Computed values

compound, space group, case, method, ⁶⁹Ga quadrupolar coupling constant CQ [MHz], asymmetry parameter of the electric-field-gradient (EFG) tensor, integrated spin magnetization in the atom's Voronoi volume [electrons], atomic s spin population ρs (PAW sphere) [electrons], integrated p spin density inside the atomic PAW sphere [electrons], d contribution to the site's PAW-sphere spin magnetisation [electrons]
wurtzite GaN, P63mc, "Sc on Ga's site next to interstitial N, charge 0, spin 1/2, about C1 symmetry, nucleus: Ga with 4 N at 1.92 to 1.94 Å, 2.75 Å from the atom with the most spin", HSE06, 19.8, 0.61, 0.028, 0.009, 0.025, 0.007